Task: estimate the DFT (r2SCAN) result for CaTiRhAgBi3 (P4/nmm).
Answer: formation energy -0.39 eV/atom

Task: estimate the r²SCAN+U result for Zn2Ti2O5 (P21/m).
Answer: formation energy -2.43 eV/atom

Q: What does DFT (r2SCAN) give for Ba2HfReN5 (Imma) (remark: the magnetic order is undecided)?
A: The largest atomic moment is 0.20 μB, the magnetisation is 0.00 T, the size of the spin polarisation at Fermi level is 0.00 % and the lead of parallel spins over the best other order is -1 meV per magnetic atom.

Q: What does r²SCAN+D4 give for a Bi3O2S3(001) slab (No. 139)?
A: The surface energy is 0.27 J/m2.

Task: estimate the r²SCAN+rVV10 result for KYSe2 (No. 166).
Answer: net magnetic moment 0.00 μB/atom

Q: What does DFT (r2SCAN) give for RhVO4 (P-1)?
A: The net magnetic moment is 0.00 μB/atom.

Q: What does r²SCAN+U give for Gd4MgMnCr2O12 (P-1)?
A: The formation energy is -3.16 eV/atom.

Q: What does r²SCAN+U give for IrWO6 (No. 148)?
A: The net moment per magnetic atom with spins free to turn is 0.00 μB.